DFT results

With MS0, we obtain for Te-site Bi (Bi_Te) (site 1 of 5) in trigonal ordered Hf0.75Zr0.25Se0.75Te1.25 [P3m1] (on 1 of 20 sublattice sites) a density of states within about 0.4 eV of the Fermi energy of 0.212 states/eV per atom.